DFT results

crystal; system; method; remark; shortest bond length O-La [Å]; longest bond length O-La [Å]; bond length O-Al (to the adsorbate) [Å]
hydroxyl-terminated hexagonal La2O3(0001) with a surface OH density of 10.0 nm⁻²; "surface O atom (bonded to 3 La, and to Al of the adsorbate; 0.8 Å below the adsorbate-free surface's top heavy atom) beside the adsorbed product of the step O-AlMe2* + H2O → O-AlMe(OH)* + CH4 (earlier: AlMe3 monomer binds at O-H and loses Me as CH4), adsorbate coverage of 0.83 per nm²"; r2SCAN+rVV10; "one of several forms of this termination; the surface is metastable, as it has a lower form; the product may have lower forms"; 2.48; 2.59; 1.76